DFT results

r²SCAN predicts that NiCu4Zn [Pmma] has a total magnetic moment per atom of 0.0 μB/atom.

r²SCAN gives Na2MgNb4O8 [P2/m] a total magnetic moment per atom of 0.0 μB/atom.

r²SCAN gives Ni5N [Cmmm] (remark: the magnetic order is undecided) a total magnetic moment per atom of 0.0 μB/atom.

r²SCAN+rVV10 predicts that portlandite Ca(OH)2 has a total magnetic moment per atom of 0.0 μB/atom.

r²SCAN+U predicts that Ga3CrO6 [Amm2] has a total magnetic moment per atom of 0.0 μB/atom.

PBEsol predicts that CaY6ThC10 [Pm] has a total magnetic moment per atom of 0.0 μB/atom.

r²SCAN predicts that BaFe2Co [Cmcm] (remark: the magnetic order is undecided) has a total magnetic moment per atom of 1.8 μB/atom.

r²SCAN gives Na2Ti5O10 [P2/m] a total magnetic moment per atom of 0.0 μB/atom.

r²SCAN+rVV10 gives Cr2Ge3O12 [P21/c] a total magnetic moment per atom of 0.0 μB/atom.

r²SCAN gives ordered Ge0.6875Si0.3125O2 [Cmmm] a total magnetic moment per atom of 0.0 μB/atom.

HSE06+D3 gives CaCdIn(OH)S3 [R3m] a total magnetic moment per atom of 0.0 μB/atom.

r²SCAN gives Fe2TeO6 [P42/mnm] a total magnetic moment per atom of 0.0 μB/atom.

r²SCAN gives MnSi2 [I4/mmm] a total magnetic moment per atom of 0.0 μB/atom.

PBEsol predicts that CaRhGe3 [Pm-3n] has a total magnetic moment per atom of 0.0 μB/atom.

r²SCAN gives K7LiPb8O12 [R3] a total magnetic moment per atom of 0.0 μB/atom.

r²SCAN+rVV10 predicts that RbKPbSnBr2Cl4 [P-1] has a total magnetic moment per atom of 0.0 μB/atom.